## B20 CoSi (space group P2_13, No. 198), lithium on the cobalt site (LiCo)
RPBE results
remark: not checked against measurements
relaxation volume: 2.2 Å³
dE_f/dε for biaxial strain in the (001) plane, tension positive: -34 meV/%
formation energy change per unit tensile strain under [100] uniaxial stress: -12 meV/%

## H-covered Ge(001)-2×1, neutral Sb atom on Ge's site, 1.28 nm² cell
RPBE//r²SCAN+rVV10 results
remark: r2SCAN+rVV10 missed its lab check
segregation energy from the ninth to the top atomic layer, negative if favourable: 0.11 eV
segregation energy from layer 9 to layer 2, negative if favorable: -0.13 eV
segregation energy to the 3rd atomic layer from the 9th, between the dimer rows (negative = energetically favored): -0.11 eV
energy of the atom in the third layer under a dimer row relative to the ninth layer: -0.10 eV
E_seg(9→4), inter-row site, negative = favourable: -0.14 eV
energy change on moving the atom from the ninth to the fourth layer, beneath a dimer row: -0.02 eV

## threefold-coordinated Si atom with three Si neighbors close to the interface of Si(001) with nitrided SiO2, at a depth of 1.4 Å in the Si from interface 1
HSE results
remark: one site in one model; this method missed its lab check
Fermi contact coupling of 29Si at the atom carrying the most spin, charge state 0: -311.6 MHz

## gaseous SiF4, name: silicon tetrafluoride
B2GP-PLYP-D3(BJ)//ωB97X-D3(BJ) results
ionisation energy (vertical): 16.01 eV
adiabatic IP: 15.37 eV

## amorphous phase of In-Ga-Zn-O with 1:3:6 cation stoichiometry, O atom (bonded to 2 In and 2 Zn; 2.91 Å from the defect) at interstitial H (charge -1; as H on metal; nearest metals Zn at 1.7 Å, In at 1.9 Å, Zn at 2.8 Å, Zn at 2.9 Å and Zn at 3.2 Å)
r²SCAN results
remark: such values missed their lab check; a learned potential made the glass; usually not the lowest form at this charge
¹⁷O quadrupole coupling constant (C_Q): 2.34 MHz
quadrupolar asymmetry parameter ηQ: 0.78

## 3C-SiC (space group F-43m), Sr on Si's site
r²SCAN results
Q_Bader(Sr), q = +1: 1.37 e
Q_Bader(Sr), q = 0: 1.32 e
Q_Bader(Sr), q = -1: 1.29 e

## reaction Ru(Me-amd)* → Ru(CH3NC(CH3)NCH2)* + H* on Ru/Si-terminated CsCl-type RuSi(110), Me-amd: N,N'-dimethylacetamidinate
r²SCAN+rVV10//rev-vdW-DF2 results
remark: the same calculation in rev-vdW-DF2 missed its lab check
forward activation barrier from the adsorbed reactant: 0.91 eV

## amorphous phase of In-Ga-Zn-O with 1:1:2 cation stoichiometry, Zn atom (bonded to 5 O at 2.03 to 2.09 Å), pristine structure from quench run 2
LAK on r²SCAN geometries results
remark: such values missed their lab check; a learned potential made the glass
QCC C_Q for Zn-67: 18.5 MHz

## Ir(CH2CHCHCH2) adsorbed on Ir(211)
r²SCAN+rVV10//rev-vdW-DF2 results
remark: the same calculation in rev-vdW-DF2 missed its lab check
ΔEf (vs. Ir(s), CH4(g), H2(g)): 2.08 eV

## amorphous phase of In-Ga-Zn-O with 5:1:3 cation stoichiometry, In atom (neighbours O at 2.04, 2.12, 2.23 and 2.28 Å; H at 1.86 Å; nearest metal Zn at 3.09 Å; 1.86 Å from the defect) at an O vacancy holding two H (charge 0; as two H on metals; the missing O was bonded to 3 In and 1 Zn; nearest metals In at 1.9 Å, In at 2.5 Å, In at 2.5 Å, Zn at 2.6 Å and In at 3.6 Å)
LAK ΔSCF on r²SCAN geometries results
remark: not checked against measurements; a learned potential made the glass
In 3d chemical shift in binding energy, referenced to the average of all In sites in the defect-free film: 0.29 eV

## otherwise clean Si(001)-2×1, reaction C2H5* → H* + C2H4(g) (β-hydride elimination; the group's β H atom goes to a surface Si atom that is two bonds from its site) at the two atoms of one dimer (Si-C2H5 and Si-H), 2.36 nm² cell
HSE06-D3(BJ)//r²SCAN+rVV10 results
remark: not checked against measurements; a state with two lone dangling bonds may have a lower, spin-polarized form
ΔE‡: 2.06 eV
ΔE‡_rev (adsorbed products): 0.60 eV
maximum uphill energy along the full pathway through desorption, from any state to any later one: 2.06 eV

## B-Ta2O5, arsenic on the tantalum site (AsTa)
r²SCAN with HSE06 band edges results
most positive stable charge state: 2 e
lowest charge state that is stable: -2 e